Simulation summary

According to ωB97M-V/SMD//B3LYP-D4 with no outer waters, aqueous [Hf(C6H6NO6)(OH)(H2O)3] (dodecahedral, singlet, ligand bound by 1 amine N and 3 carboxyl O; ligand, in any protonation state: nitrilotriacetate) has a lowest Hf–O(carboxyl) Wiberg bond index of 0.45, a WBI_max for Hf–O(carboxyl) of 0.52, a WBI(Hf–N_amine) of 0.32, a WBO(Hf–OH) of 0.80, a lowest Hf–H2O bond order (Wiberg) of 0.30 and a highest Wiberg bond index (WBI) between Hf and a coordinated water molecule of 0.36.